We ran r2SCAN+rVV10 on rev-vdW-DF2 geometries on an ordered monolayer of the thiol C12H10S (R-SH → RS* + ½ H2, R = biphenyl-4-yl) on pristine Ni(111) (grafting density 3.85 molecules/nm², 2 per simulation cell) (remark: not checked against measurements; uncertain by about 0.2 μB) and found that its change in the ferromagnetic slab's spin moment on coating is -0.3 μB per molecule.